Computed values

bare GaN(10-10), surface Ga atom (bonded to 3 N, and to C of the adsorbate; 0.1 Å above the adsorbate-free surface's top heavy atom) beside intact adsorbed Pt(MeCp)Me3, coverage 1.01 per nm² / r2SCAN on r2SCAN+rVV10 geometries (remark: partly dissociated, with a bond stretched by over 18%; at best metastable, as a reacted form is lower) / Bader charge on Ga in the ground state 1.54 e / atoms-in-molecules (AIM) charge on Ga with the core vacancy present and its charge counted 1.81 e